| formula | space group | system | method | remark | result |
|---|---|---|---|---|---|
| TaBi2NaO6 | No. 146 | (10-10) biaxial strain, ε = -3% | PBEsol | - | min. optical phonon freq. at Γ (imag. as negative) 84.97 cm-1; mean clamped-ion dielectric constant 5.716; long-wavelength index of refraction (isotropic average) 2.391 |
| VSrO2 | No. 12 | - | rMGGAC | - | theoretical electronic band gap 1.11 eV |
| KRbSe | No. 129 | - | TASK | doubtful | hole effective mass (harmonic mean over directions) 2.192 m_e |
| CdNaP | No. 129 | - | PBEsol | - | min. optical phonon freq. at Γ (imag. as negative) 86.97 cm-1 |
| WRh7 | Fm-3m | - | GFN1-xTB (tight binding) | - | bulk elastic modulus 215 GPa |
| MoZrHf2C4 | No. 47 | keeping the Ti2ZrMoC4 lattice | PBEsol | - | near-Fermi-level density of states (DOS, window half-width ≈ 0.2 eV) 0.340 states/eV per atom |
| Ga2Hf6C | No. 123 | - | PBEsol | - | single-crystal elastic constant C33 191.1 GPa; single-crystal elastic constant C44 74.14 GPa; isotropic Poisson ratio (VRH) 0.273; longitudinal wave speed c_L in a polycrystal 4.298 km s⁻¹; S-wave velocity of the polycrystalline material 2.404 km s⁻¹; elastic-constant Debye temperature T_D 303.0 K |
| Cs3BS3 | P63/m | - | r2SCAN | - | mean clamped-ion dielectric constant 2.296; long-wavelength index of refraction (isotropic average) 1.515; refractive index difference n_e − n_o -0.009 |
| Zn2Cu2Ca | No. 139 | - | vdW-DF2 | - | near-Fermi-level density of states (DOS, window half-width ≈ 0.2 eV) 0.448 states/eV per atom |
| Sn5C | No. 156 | - | MS-PBEl | - | theoretical electronic band gap 0.00 eV |
| WSeTe | No. 164 | - | optB88-vdW | - | V/N 24.4 Å³/atom |
| InAlZnO4 | No. 74 | - | PBEsol | - | m_e* 0.25 m_e |